Simulation summary

Calculations on AgSiF6 (space group P-1) (at 600 K) with r²SCAN yield a frequency below which heat is carried (50%) of 53 cm-1 and a frequency below which heat is carried (90%) of 468 cm-1.